First-principles data

Formula, Space group, Functional, Average volume per atom [Å3/atom]
cubic Mg₂NiAg intermetallic, "Fm3̄m, cubic", EAM (force field), 18.3